Calculated properties

ZrTaC2 [C2/m, monoclinic], neutral missing Zr atom (v_Zr), 32 atoms per supercell by DFT (PBEsol) → mean outward displacement of first-shell atoms from the defect site 0.053 angstrom, maximum displacement of a host atom from its unrelaxed position 0.090 angstrom
RuCo5Al6 [Cmmm, orthorhombic], substitutional Ni impurity at the Co site (Ni_Co) (site 3 of 3), 10% Ni doping by mBEEF → density of states N(E) averaged over approximately EF ± 0.4 eV 0.318 states/eV per atom